Calculated properties

r²SCAN gives monoclinic Mg3Y2Lu2Co2 (space group C2/m, monoclinic) (C2/m order with 75% unlike pairs) a formation enthalpy of -0.10 eV/atom.